First-principles data

We ran r2SCAN molecular dynamics on the recoil ejection of OH from the surface of rearranged form of amorphous InGaZnO4 with OH (kick along the outward normal to the group OH as a whole, which has 2 O-Zn bonds to the surface and whose O lies 0.61 Å below the highest atom, 1.16 nm² cell at 0 K) (remark: not checked against measurements; a learned potential made the glass) and found that its est. post-escape outward K.E. of OH (recoil energy 5.342 eV) is 0.15 eV and its est. post-escape outward K.E. of OH (recoil energy 7.161 eV) is 2.08 eV.